Calculated properties

According to r2SCAN+rVV10 with HSE06 band edges, the rhombohedral IrF3 (10-14)/cubic Ge (110) heterointerface has a VBM of IrF3 relative to Ge of -0.832 eV and a CBM of IrF3 relative to Ge of 1.73 eV.
At the r2SCAN+rVV10 with HSE06 band edges level, the orthorhombic InGaN2 (010) [wurtzite (10-10)]/tetragonal BaCu2O2 (100) heterointerface shows a VBM of InGaN2 relative to BaCu2O2 of -0.458 eV and a CBM of InGaN2 relative to BaCu2O2 of -1.45 eV.
According to r2SCAN+rVV10 with HSE06 band edges, the cubic CaS (100)/cubic BaSnO3 (100) heterointerface has a VBM of CaS relative to BaSnO3 of 1.60 eV and a CBM of CaS relative to BaSnO3 of 2.41 eV.
According to r2SCAN+rVV10 with HSE06 band edges, the cubic ScNiBi (110)/cubic InP (110) heterointerface has a VBM of ScNiBi relative to InP of 1.69 eV and a CBM of ScNiBi relative to InP of 0.515 eV.
At the r2SCAN+rVV10 with HSE06 band edges level, the tetragonal ZnSnP2 (101)/hexagonal MoSe2 (0001) heterointerface shows a VBM of ZnSnP2 relative to MoSe2 of -0.172 eV and a CBM of ZnSnP2 relative to MoSe2 of 0.144 eV.
According to r2SCAN+rVV10 with HSE06 band edges, the rhombohedral BaTiF6 (10-10)/orthorhombic Y3TaO7 (010) heterointerface has a VBM of BaTiF6 relative to Y3TaO7 of -3.88 eV and a CBM of BaTiF6 relative to Y3TaO7 of -2.31 eV.
At the r2SCAN+rVV10 with HSE06 band edges level, the orthorhombic NiFe2O4 (100) [spinel (110)]/tetragonal BaTiO3 (110) heterointerface shows a VBM of NiFe2O4 relative to BaTiO3 of 0.949 eV and a CBM of NiFe2O4 relative to BaTiO3 of 0.178 eV.
According to r2SCAN+rVV10 with HSE06 band edges, Pm-3m Sr3BiN(100) on Fm-3m SrO(100) has a VBM of Sr3BiN relative to SrO of 3.25 eV and a CBM of Sr3BiN relative to SrO of -0.800 eV.
According to r2SCAN+rVV10 with HSE06 band edges, F-43m ZnSe(110) on I-42d CuAlS2(101) has a VBM of ZnSe relative to CuAlS2 of -0.270 eV and a CBM of ZnSe relative to CuAlS2 of -1.06 eV.
At the r2SCAN+rVV10 with HSE06 band edges level, the trigonal Li2ZrF6 (10-10)/tetragonal SnO2 (100) heterointerface, lattice match 2 shows a VBM of Li2ZrF6 relative to SnO2 of -2.84 eV and a CBM of Li2ZrF6 relative to SnO2 of 3.29 eV.
According to r2SCAN+rVV10 with HSE06 band edges, the tetragonal HfSiO4 (100)/cubic Na2O (111) heterointerface has a VBM of HfSiO4 relative to Na2O of -2.35 eV and a CBM of HfSiO4 relative to Na2O of 1.34 eV.
At the r2SCAN+rVV10 with HSE06 band edges level, the rhombohedral GaF3 (01-12)/HfO2 (100) [Pca2_1] heterointerface shows a VBM of GaF3 relative to HfO2 of -2.08 eV and a CBM of GaF3 relative to HfO2 of -0.359 eV.
According to r2SCAN+rVV10 with HSE06 band edges, the rhombohedral KPrS2 (10-14)/cubic Si (100) heterointerface (remark: 4f levels left out) has a VBM of KPrS2 relative to Si of -1.43 eV and a CBM of KPrS2 relative to Si of 0.526 eV.
According to r2SCAN+rVV10 with HSE06 band edges, the tetragonal Rb2HgO2 (101)/hexagonal Li3P (10-10) heterointerface, lattice match 2 has a VBM of Rb2HgO2 relative to Li3P of -1.89 eV and a CBM of Rb2HgO2 relative to Li3P of 0.214 eV.
According to r2SCAN+rVV10 with HSE06 band edges, the cubic GaAs (111)A/rhombohedral Al2O3 (0001) heterointerface, lattice match 2 has a VBM of GaAs relative to Al2O3 of 4.27 eV and a CBM of GaAs relative to Al2O3 of -2.62 eV. Experiment gives the interface of GaAs with Al2O3 a valence band offset of 3.67 eV (GaAs's edge is the higher, film, HR-XPS core-level) and a conduction band offset of 2.09 eV (Al2O3's edge is the higher, (100) face, ALD film on S-passivated n-GaAs, XPS and energy loss).
At the r2SCAN+rVV10 with HSE06 band edges level, the cubic LiI (111)/monoclinic CaTiSiO5 (100) heterointerface shows a VBM of LiI relative to CaTiSiO5 of 2.58 eV and a CBM of LiI relative to CaTiSiO5 of 2.81 eV.